DFT results

[r2SCAN meta-GGA] RbLi2SnF8 (rubidium lithium tin fluoride) (P-1): energy of formation = -2.7 eV/atom
[r2SCAN meta-GGA] SrZn2Si2 (strontium zinc silicide) (P4/nmm): energy of formation = -0.3 eV/atom
[r2SCAN meta-GGA] La2Ir4InAs3 (P-4m2): energy of formation = -0.8 eV/atom
[r2SCAN meta-GGA] Na3PtH4 (sodium platinum hydride) (Cmcm): energy of formation = -0.4 eV/atom